Calculated properties

At the r²SCAN+rVV10 level, the reaction O-Hf(NEtMe)3* → O-HfH(NEtMe)2* + MeN=CHMe (β-hydride elimination; following O-H* + Hf(NEtMe)4 → O-Hf(NEtMe)3* + HNEtMe; the grafted Hf is bonded to one O and one OH of the surface) on α-cristobalite SiO₂(101) with single silanols (one OH per surface Si) at 4.9 per nm² (surface supercell of 1.63 nm²) (remark: the saddle may be that of another motion) shows a Hf-H distance at the transition state (a bond that the reaction forms) of 1.96 Å, a C-H distance at the transition state (a bond that the reaction breaks) of 2.24 Å, a Hf-N distance at the transition state (a bond that the reaction breaks) of 2.39 Å and a lower bound on the transition state's imaginary frequency of 107 cm-1.